{"compound": "(110)-oriented Cs2RuCl6 surface", "space_group": "Fm-3m", "system": "film thickness 3.6 Å", "method": "r2SCAN+D3(BJ)", "highest spin magnetic moment among all atomic sites [Bohr magnetons]": 1.470}
{"compound": "LaMoO4", "space_group": "I41/amd", "method": "HISS", "highest spin magnetic moment among all atomic sites [Bohr magnetons]": 0.547}
{"compound": "Ca2MnBr6", "system": "sheet", "method": "r2SCAN", "highest spin magnetic moment among all atomic sites [Bohr magnetons]": 4.632}
{"compound": "ordered TiBr0.5I2.5", "space_group": "Amm2", "method": "HISS", "highest spin magnetic moment among all atomic sites [Bohr magnetons]": 0.947}